Ru3As10P2 in P-1, #2 / r²SCAN+D3(BJ)-ATM / energy of mixing from RuP4 and RuAs4 in the P-1 structure: 23.52 meV/atom